Simulation summary

tetragonal AuZnAl$_{4}$ in P4/mmm; r²SCAN; atomic volume: 17.6 Å^3/atom
monoclinic Mg$_{7}$Zn$_{2}$Al$_{2}$ in C2/m; r²SCAN; atomic volume: 19.6 Å^3/atom